formula	space group	theory	result
Ni2ZrSnO6	R3	r2SCAN+U	electron mass (in the ab plane) 0.55 m_e; electron mass (along c) 0.64 m_e
barium monosilicide	#63	r²SCAN	colour CIELAB (L*) 68; colour CIELAB (a*) 7; colour CIELAB (b*) -3; colour CIELAB (C*) 7